DFT results

Within GGA-PBEsol, As substituting for Ge in SrPd2Ge2 (I4/mmm) (10% As) is found to have a density of states within about 0.4 eV of the Fermi level of 0.536 states/eV per atom.

AlIn2GaAs3P (Cm) was studied in LDA, where its formation energy equals -0.3 eV/atom.